Task: estimate the r2SCAN result for ZnSnSi2O6 [C2/c, No. 15].
Answer: a-axis length 10.83 Å, b lattice parameter 9.612 Å, c 5.440 Å, crystallographic density Dx 4.200 g/cm3, average distance from each atom to its closest neighbor 1.707 Å and β (conventional cell) 110.1 degrees

Q: What does PBE+D3(BJ) give for Sb4S3Te3 [R3m]?
A: The volume per atom is 27.2 A^3/atom.

Task: estimate the PBE result for Zr2Pb3O7 [I4/mmm, No. 139] (under 3 GPa pressure).
Answer: hole conductivity effective mass (directional harmonic mean) 0.504 mₑ

Q: What does PW91 give for Sn8CuPd [C222, No. 21] (uniaxial [100] strain of +2.4%)?
A: The D(E) averaged from about 0.2 eV below to about 0.2 eV above EF is 0.425 states/eV per atom.

Task: estimate the PBEsol result for ZrSe2 [P4_2/nmc, No. 137].
Answer: a-axis length 4.591 Å, c 6.613 Å, crystallographic density Dx 5.936 g/cm3 and average distance from each atom to its closest neighbor 2.672 Å
As measured, ZrSe2 (P-3m1) has a density of 5.47 g/cm³.

Q: What does LAK give for TiZrHfN3 [P3m1, No. 156] (uniaxial [0001] strain of -1%)?
A: The D(E) averaged from about 0.2 eV below to about 0.2 eV above EF is 0.340 states/eV per atom.

Task: estimate the GFN1-xTB (tight binding) result for Al3P2As [P3m1] (+2.25% shear strain between [1-100] and [11-20]).
Answer: elastic strain energy 1.299 meV per atom and shear stress component 0.862 GPa

Q: What does GLLB-SC give for MgBaSeTe [R3m, No. 160]?
A: The electron effective mass m* is 0.42 mₑ.